Simulation summary

Calculations on gallium incorporated on the cadmium sublattice (Ga_Cd) (next to 4 S) in ordered Mg0.4Cd0.6S0.8Te0.2 [I-4m2, #119] (1 in every 15 substituted) with hybrid DFT (HSE06) yield a substitution energy of 1.45 eV.

Calculations on Pb substituting for Ti in CaTi2O4 [Cmcm] (1 in 12) with PET-MAD-S 1.6 (machine-learned potential) yield a substitution energy of 5.67 eV.

Calculations on Hf substituting for Y in B2 YIn [Pm-3m] (1 in 16) with DFT (r2SCAN) yield a substitution energy of 1.45 eV.

With PBEsol+D3(BJ), we obtain for zinc incorporated on the gallium sublattice (Zn_Ga) in ordered CuGaSe0.5Te1.5 [C2, #5] (1 in every 8 substituted) (remark: doubtful: it includes the strain energy of another functional's geometry) a substitution energy of 0.43 eV.

Calculations on lead incorporated on the molybdenum sublattice (Pb_Mo) in tetragonal MoBaO4 (1 in every 4 substituted) with DFT (PBEsol) yield a substitution energy of 10.05 eV.

Calculations on chlorine incorporated on the selenium sublattice (Cl_Se) (site 2 of 2) in ordered Sn3SbTe0.5Se1.5 [P-1, #2] (1 in every 9 substituted) with DFT (PBEsol) (remark: doubtful) yield a substitution energy of -0.59 eV.

Calculations on lead incorporated on the gallium sublattice (Pb_Ga) (site 2 of 5) in ordered GaAs0.8Sb0.2 [Cm, #8] (1 in every 15 substituted) with DFT (PBEsol) (remark: doubtful) yield a substitution energy of 1.34 eV.

With r2SCAN+SOC, we obtain for silicon incorporated on the aluminum sublattice (Si_Al) (site 2 of 7) in Al4Mo [P1, #1] (1 in every 24 substituted) (remark: doubtful: it includes the strain energy of another functional's geometry) a substitution energy of 0.09 eV.

With r2SCAN+rVV10, we obtain for gold incorporated on the lead sublattice (Au_Pb) in PbK2SeTe [P-1, #2] (1 in every 6 substituted) a substitution energy of 1.24 eV.

Calculations on platinum incorporated on the iridium sublattice (Pt_Ir) in IrY2Si [C2, #5] (1 in every 7 substituted) with DFT (r2SCAN) yield a substitution energy of -0.67 eV.

With DFT (r2SCAN), we obtain for zirconium incorporated on the vanadium sublattice (Zr_V) in A15 NiV3 (1 in every 24 substituted) a substitution energy of 0.82 eV.

With BEEF-vdW, we obtain for Si substituting for Ga in Hf3Co3Ga [Cmcm] (1 in 6) (remark: doubtful: it includes the strain energy of another functional's geometry) a substitution energy of -0.51 eV.

With PET-OMAD-S (machine-learned potential), we obtain for phosphorus incorporated on the selenium sublattice (P_Se) in Mo3TaS7Se [P3m1, #156] (1 in every 4 substituted) (remark: doubtful: it includes the strain energy of another functional's geometry) a substitution energy of 0.94 eV.

Calculations on Pb substituting for Bi in Ti6NbBi [Amm2] (1 in 4) with BLYP (remark: doubtful: it includes the strain energy of another functional's geometry) yield a substitution energy of 0.09 eV.

Calculations on chromium incorporated on the manganese sublattice (Cr_Mn) in Ni2PtMnN [P4/mmm, #123] (1 in every 8 substituted) with DFT (PBEsol) (remark: doubtful: it relaxed to a cell whose proportions differ from the given one's by over 8%) yield a substitution energy of 0.07 eV.

With PET-OMAD-S (machine-learned potential), we obtain for boron incorporated on the carbon sublattice (B_C) in V4C2PS [P-6m2, #187] (1 in every 8 substituted) a substitution energy of 0.26 eV.

Calculations on bismuth incorporated on the antimony sublattice (Bi_Sb) in Ni3Sb [Pm-3n, #223] (1 in every 8 substituted) with hybrid DFT (HSE06) yield a substitution energy of 1.10 eV.

With N12, we obtain for zirconium incorporated on the titanium sublattice (Zr_Ti) in Mo2Ti [I4/mmm, #139] (1 in every 9 substituted) (remark: doubtful: it includes the strain energy of another functional's geometry) a substitution energy of 0.40 eV.

With DFT (PBEsol), we obtain for gallium incorporated on the silicon sublattice (Ga_Si) in Ni2TbSi2 [I4/mmm, #139] (1 in every 10 substituted) a substitution energy of 0.92 eV.

Calculations on B substituting for C (next to 2 Ta and 4 Ti) in Ti5Ta3C4 [Cm] (1 in 8) with hybrid DFT (HSE06) (remark: doubtful: it includes the strain energy of another functional's geometry) yield a substitution energy of 0.91 eV.

With DFT (r2SCAN), we obtain for bismuth incorporated on the lead sublattice (Bi_Pb) (next to 6 Te) in ordered PbS0.2Te0.8 [C2/m, #12] (1 in every 15 substituted) a substitution energy of 1.31 eV.

With SOGGA, we obtain for gold incorporated on the copper sublattice (Au_Cu) in Cu2LaSb2Se2O4 [I4/mmm, #139] (1 in every 8 substituted) (remark: doubtful: it includes the strain energy of another functional's geometry) a substitution energy of 0.73 eV.

With hybrid DFT (HSE06), we obtain for S substituting for O (next to 1 Ir) in Ba2IrO4 [I4/mmm] (1 in 20) a substitution energy of 1.85 eV.

Calculations on niobium incorporated on the tantalum sublattice (Nb_Ta) in MoW2Ta [P4/mmm, #123] (1 in every 8 substituted) with DFT (r2SCAN) yield a substitution energy of 0.17 eV.